Calculated properties

r2SCAN meta-GGA run on Zr₈C₄O in P-4m2, tetragonal, (101)-oriented surface finished: surface energy γ = 2.0 J m-2
r2SCAN meta-GGA run on Mg₂Ge₂As₃P in C2, monoclinic, (310)-oriented surface finished: surface energy γ = 0.8 J m-2
DFT (PBEsol) run on C15 Laves phase Ir₂Ce, (211)-oriented surface finished: surface energy γ = 2.1 J m-2
r2SCAN meta-GGA run on CdTl₂GeTe₄ in I-42m, tetragonal, (321)-oriented surface finished: surface energy γ = 0.2 J m-2
r2SCAN meta-GGA run on Sc₂La₂BaO₇ in I4/mmm, tetragonal, (101)-oriented surface finished: surface energy γ = 1.0 J m-2
r2SCAN meta-GGA run on Ba7CaW8O32 in I-4, (103) surface finished: surface energy γ = 0.6 J m-2
r2SCAN+rVV10 run on ZrRhCu2 in I4/mmm, (114) surface finished: surface energy γ = 2.3 J m-2
r2SCAN meta-GGA run on vanadium(III) oxide chloride in Pmmn, orthorhombic, (001)-oriented surface finished: surface energy γ = 0.0 J m-2
r2SCAN meta-GGA run on InIr in C2/m, monoclinic, (110)-oriented surface finished: surface energy γ = 1.4 J m-2
r2SCAN meta-GGA run on Bi₂MnY₆ in P-62m, hexagonal, (10-10)-oriented surface finished: surface energy γ = 0.9 J m-2
r2SCAN meta-GGA run on WAl5 in P6322, (30-34) surface finished: surface energy γ = 1.8 J m-2
r2SCAN meta-GGA run on Ir3Si4 in Pnma, (011) surface finished: surface energy γ = 1.6 J m-2
r2SCAN meta-GGA run on W₈Ti₇HfTl₈O₄₀F₈ in Cm, monoclinic, (11-1)-oriented surface (remark: perhaps lowered by a distortion) finished: surface energy γ = 1.0 J m-2
r2SCAN meta-GGA run on Ga₂RhFe₄ in R-3m, rhombohedral, (10-17)-oriented surface finished: surface energy γ = 1.9 J m-2
r2SCAN+rVV10 run on Ba2Ag5Sn3 in P4mm, (102) surface finished: surface energy γ = 0.8 J m-2
r2SCAN+rVV10 run on Ag2BeSnTe4 in I-42m, (101) surface (remark: perhaps lowered by a distortion) finished: surface energy γ = 0.4 J m-2